MoAs (space group P6̄m2) by phonons alone in r²SCAN, at 300 K → mean free path of electrons at 300 K in r2SCAN, with any correction for spin-orbit coupling 9.3 nm, phonon-limited resistivity at 300 K in r2SCAN, with any correction for spin-orbit coupling 14.51 μΩ cm
ZrNi₂Zn₃ (space group P6/mmm) by phonons alone in r²SCAN, at 300 K → mean free path of electrons at 300 K in r2SCAN, with any correction for spin-orbit coupling 4.7 nm, phonon-limited resistivity at 300 K 30.29 μΩ cm
Zr6PtBi2 (space group P-62m) by the Boltzmann equation for a metal (on r²SCAN's electron-phonon coupling, with PBEsol's spin-orbit correction) → mean free path of electrons at 300 K in r2SCAN, with any correction for spin-orbit coupling 4.0 nm, phonon-limited resistivity at 300 K in r2SCAN, with any correction for spin-orbit coupling 52.65 μΩ cm, resistivity at 300 K of a square wire 8 nm wide in r2SCAN, with any correction for spin-orbit coupling 26.7 μΩ cm, Drude lifetime of the electrons at 300 K in r2SCAN, with any correction for spin-orbit coupling 9.5 fs, ratio of the highest to the lowest resistivity by direction 7.09, phonon-limited resistivity at 300 K along the best direction 22.50 μΩ cm
PdTl₂ (space group I4/mcm) by the Boltzmann equation for a metal (on r²SCAN's electron-phonon coupling, with PBEsol's spin-orbit correction) → mean free path of electrons at 300 K in r2SCAN, with any correction for spin-orbit coupling 4.8 nm, phonon-limited resistivity at 300 K in r2SCAN, with any correction for spin-orbit coupling 40.12 μΩ cm, resistivity at 300 K of a square wire 8 nm wide in r2SCAN, with any correction for spin-orbit coupling 55.6 μΩ cm, Drude lifetime of the electrons at 300 K in r2SCAN, with any correction for spin-orbit coupling 5.7 fs, ratio of the highest to the lowest resistivity by direction 1.56, phonon-limited resistivity at 300 K along the best direction 35.33 μΩ cm
PtCuGa₄ (space group P4/mmm) by the Boltzmann equation for a metal (on r²SCAN's electron-phonon coupling, with PBEsol's spin-orbit correction) → mean free path of electrons at 300 K in r2SCAN, with any correction for spin-orbit coupling 8.6 nm, phonon-limited resistivity at 300 K 11.67 μΩ cm, resistivity at 300 K of a square wire 8 nm wide in r2SCAN, with any correction for spin-orbit coupling 21.6 μΩ cm, Drude lifetime of the electrons at 300 K in r2SCAN, with any correction for spin-orbit coupling 7.6 fs, ratio of the highest to the lowest resistivity by direction in r2SCAN, with any correction for spin-orbit coupling 1.09, phonon-limited resistivity at 300 K along the best direction in r2SCAN, with any correction for spin-orbit coupling 11.34 μΩ cm
Ti₃GeN₂ (space group P6₃/mmc) by phonons alone in r²SCAN, at 300 K → mean free path of electrons at 300 K in r2SCAN, with any correction for spin-orbit coupling 3.8 nm, phonon-limited resistivity at 300 K 43.01 μΩ cm
La₃BiO (space group Pm3̄m) by the Boltzmann equation for a metal (on r²SCAN's electron-phonon coupling, with PBEsol's spin-orbit correction) → mean free path of electrons at 300 K in r2SCAN, with any correction for spin-orbit coupling 1.7 nm, phonon-limited resistivity at 300 K 64.84 μΩ cm, resistivity at 300 K of a square wire 8 nm wide in r2SCAN, with any correction for spin-orbit coupling 73.6 μΩ cm, Drude lifetime of the electrons at 300 K in r2SCAN, with any correction for spin-orbit coupling 3.0 fs, ratio of the highest to the lowest resistivity by direction in r2SCAN, with any correction for spin-orbit coupling 1.00, phonon-limited resistivity at 300 K along the best direction in r2SCAN, with any correction for spin-orbit coupling 64.84 μΩ cm
Zr5SiSb3 (space group P63/mcm) by the Boltzmann equation for a metal (on r²SCAN's electron-phonon coupling, with PBEsol's spin-orbit correction) → mean free path of electrons at 300 K in r2SCAN, with any correction for spin-orbit coupling 5.4 nm, phonon-limited resistivity at 300 K 61.01 μΩ cm, resistivity at 300 K of a square wire 8 nm wide in r2SCAN, with any correction for spin-orbit coupling 65.0 μΩ cm, Drude lifetime of the electrons at 300 K in r2SCAN, with any correction for spin-orbit coupling 13.2 fs, ratio of the highest to the lowest resistivity by direction in r2SCAN, with any correction for spin-orbit coupling 1.91, phonon-limited resistivity at 300 K along the best direction in r2SCAN, with any correction for spin-orbit coupling 41.59 μΩ cm
YB₁₂ (space group Fm3̄m) by phonons alone in r²SCAN, at 300 K → mean free path of electrons at 300 K in r2SCAN, with any correction for spin-orbit coupling 22.1 nm, phonon-limited resistivity at 300 K in r2SCAN, with any correction for spin-orbit coupling 8.87 μΩ cm
Ag₃O (space group P3̄1m) by phonons alone in r²SCAN, at 300 K → mean free path of electrons at 300 K in r2SCAN, with any correction for spin-orbit coupling 13.0 nm, phonon-limited resistivity at 300 K 56.23 μΩ cm
Hf2AlGe3 (space group Amm2) by the Boltzmann equation for a metal (on r²SCAN's electron-phonon coupling, with PBEsol's spin-orbit correction) → mean free path of electrons at 300 K in r2SCAN, with any correction for spin-orbit coupling 12.8 nm, phonon-limited resistivity at 300 K in r2SCAN, with any correction for spin-orbit coupling 20.10 μΩ cm, resistivity at 300 K of a square wire 8 nm wide in r2SCAN, with any correction for spin-orbit coupling 27.8 μΩ cm, Drude lifetime of the electrons at 300 K in r2SCAN, with any correction for spin-orbit coupling 17.5 fs, ratio of the highest to the lowest resistivity by direction 2.84, phonon-limited resistivity at 300 K along the best direction 11.85 μΩ cm
Sc₂InS (space group R3̄m) by phonons alone in r²SCAN, at 300 K → mean free path of electrons at 300 K in r2SCAN, with any correction for spin-orbit coupling 6.4 nm, phonon-limited resistivity at 300 K 28.35 μΩ cm